[DFT (r2SCAN)] In4PAsSb2 [R3m], neutral P-on-As antisite, 32-atom cell, from the pure elements: defect formation energy = 0.2 eV
[DFT (PBEsol)] GeSi5N8 [Pm, No. 6], neutral N monovacancy (VN) (site 1 of 8), pure-element reservoirs, 28-atom supercell: defect formation energy = 4.5 eV
[PET-OMAD-S (machine-learned potential)] AuAgTe4 [P2/c], neutral Ag-on-Au antisite, 24-atom cell, from the pure elements: defect formation energy = 0.3 eV
[PW91] Be12Pt [I4/mmm], neutral Be vacancy (site 1 of 3), 52-atom cell, Pt-rich (remark: doubtful: it includes the strain energy of another functional's geometry): defect formation energy = 0.0 eV
[DFT (PBE)] CoNi2Si6 [P-3m1, No. 164], neutral Si-on-Ni antisite defect (SiNi), pure-element reservoirs, 36-atom supercell (remark: doubtful: it includes the strain energy of another functional's geometry): defect formation energy = 3.4 eV
[SevenNet-0+D3(BJ) (machine-learned potential)] In2PAs [Pm, No. 6], neutral P-on-In antisite defect (PIn) (site 6 of 6), pure-element reservoirs, 24-atom supercell: defect formation energy = 1.0 eV
[DFT (r2SCAN)] Lu2YN3 [Immm, No. 71], neutral Y-on-Lu antisite defect (YLu), pure-element reservoirs, 30-atom supercell (remark: doubtful: it includes the strain energy of another functional's geometry): defect formation energy = 0.4 eV
[optB88-vdW] Cd3SeTe2 [C2, No. 5], neutral Te-on-Cd antisite defect (TeCd) (next to 2 Se and 2 Te), pure-element reservoirs, 24-atom supercell (remark: doubtful: it includes the strain energy of another functional's geometry): defect formation energy = 1.9 eV
[revPBE] TaNbO5 [Pmc2_1, No. 26], neutral O interstitial (O_i), pure-element reservoirs, 28-atom supercell (remark: doubtful: it includes the strain energy of another functional's geometry): defect formation energy = 1.8 eV
[DFT-LDA] Na5Cl4Br [R-3m, No. 166], neutral interstitial H atom (H_i), pure-element reservoirs, 30-atom supercell (remark: doubtful: it includes the strain energy of another functional's geometry): defect formation energy = 2.6 eV
[DFT (r2SCAN)] IrCo2 [Immm, No. 71], neutral Co monovacancy (VCo), 24-atom supercell at +4.5% equibiaxial strain parallel to (010), Co-rich growth conditions (remark: doubtful: it includes the strain energy of another functional's geometry): defect formation energy = 1.4 eV
[PBE+D3(BJ)] Al3GaN4 [Pm-3m], neutral Ga-on-Al antisite, 32-atom cell, from the pure elements (remark: doubtful: it includes the strain energy of another functional's geometry): defect formation energy = 2.7 eV
[rSCAN] RuNi2AgAl4 [R-3m, No. 166], neutral Ru-on-Ni antisite defect (RuNi), pure-element reservoirs, 32-atom supercell (remark: doubtful: it includes the strain energy of another functional's geometry): defect formation energy = -0.4 eV
[DFT (PBEsol)] NbCo2 [Fd-3m, No. 227], neutral Nb monovacancy (VNb), 24-atom host supercell, Co-rich regime: defect formation energy = 1.9 eV
[PET-OMat-S (machine-learned potential)] In4Sb3As [P-43m], neutral As vacancy, 32-atom cell, from the pure elements: defect formation energy = 2.3 eV
[DFT (PBEsol)] SiGe [P1], neutral H interstitial, 32-atom cell, Si-rich: defect formation energy = 1.3 eV
[DFT (PBE)] TaPbS2 [P63/mmc], neutral S vacancy, 32-atom cell, from the pure elements (remark: doubtful: it includes the strain energy of another functional's geometry): defect formation energy = 3.0 eV
[DFT (PBEsol)] MoSi2-type Hf2Cu, neutral Hf-on-Cu antisite defect (HfCu), 27-atom supercell at -0.8% equibiaxial strain parallel to (001), Cu-rich growth conditions: defect formation energy = 2.6 eV
[DFT (PBEsol)] NaFeAs [P4/nmm, No. 129], neutral Na monovacancy (VNa), pure-element reservoirs, 24-atom supercell: defect formation energy = 0.9 eV
[DFT (r2SCAN)] LiCu3Al4O8 [C2, No. 5], neutral O monovacancy (VO) (site 1 of 4), pure-element reservoirs, 32-atom supercell (remark: doubtful: it includes the strain energy of another functional's geometry): defect formation energy = 4.6 eV
[DFT (PBEsol)] Cu3Al [P4/mmm, No. 123], neutral Cu-on-Al antisite defect (CuAl), 32-atom host supercell, Cu-rich regime (remark: doubtful): defect formation energy = 0.0 eV
[DFT (PBEsol)] Mg3CdZn2O6 [P3m1], neutral Mg-on-Zn antisite (site 1 of 2), 36-atom cell, from the pure elements (remark: doubtful: it includes the strain energy of another functional's geometry): defect formation energy = -2.4 eV
[DFT (r2SCAN)] TiNiCd [P-62m, No. 189], neutral Ti monovacancy (VTi), pure-element reservoirs, 27-atom supercell (remark: doubtful: it includes the strain energy of another functional's geometry): defect formation energy = 1.6 eV
[rSCAN] Sn2GeSi5 [Amm2, No. 38], neutral Si-on-Ge antisite defect (SiGe), pure-element reservoirs, 32-atom supercell (remark: doubtful: it includes the strain energy of another functional's geometry): defect formation energy = 0.0 eV
[PET-OMat-S+D3(BJ) (machine-learned potential)] Ge3Si3N8 [Pm, No. 6], neutral Si monovacancy (VSi) (site 2 of 3), pure-element reservoirs, 28-atom supercell: defect formation energy = 11.5 eV
[DFT (PBEsol)] NaSb2 [Fd-3m, No. 227], neutral Na-on-Sb antisite defect (NaSb), 48-atom host supercell, Sb-rich regime (remark: doubtful: the cell's symmetry or starting geometry may have kept it from a lower structure): defect formation energy = 0.2 eV
[WC] Sn3SiO8 [Cmmm], neutral O vacancy (next to 3 Sn), 24-atom cell, from the pure elements: defect formation energy = 3.9 eV
[DFT-LDA] GeSb2Se2Te2 [R3m, No. 160], neutral Te monovacancy (VTe) (next to 3 Ge and 3 Sb), pure-element reservoirs, 28-atom supercell (remark: doubtful: it includes the strain energy of another functional's geometry): defect formation energy = 1.8 eV
[SevenNet-0+D3(BJ) (machine-learned potential)] TiSiO4 [Cmmm], neutral Si vacancy, 24-atom cell, from the pure elements: defect formation energy = 13.4 eV
[DFT (PBE)] GaAl3As4 [Amm2], neutral As vacancy (next to 4 Al), 32-atom cell, from the pure elements (remark: doubtful: it includes the strain energy of another functional's geometry): defect formation energy = 3.8 eV
[MACE-MPA-0 (machine-learned potential)] Rh3IrO8 [C2/m, No. 12], neutral O monovacancy (VO) (site 3 of 3), pure-element reservoirs, 24-atom supercell: defect formation energy = 2.8 eV
[DFT (PBE)] Ti3CN2 [C2/m], neutral Ti vacancy (site 1 of 2), 30-atom cell, from the pure elements (remark: doubtful: it includes the strain energy of another functional's geometry): defect formation energy = 4.6 eV